DFT results

## low-density amorphous structure of InGaZnO$_{4}$ at 5.24 grams per cubic centimetre, Zn atom (bonded to 4 O at 1.90 to 2.10 Å), defect-free, melt-quenched sample 8
DFT (r2SCAN) results
remark: such values missed their lab check; a learned potential made the glass
⁶⁷Zn C_Q: -22.8 MHz
asymmetry parameter of the nuclear quadrupole interaction: 0.40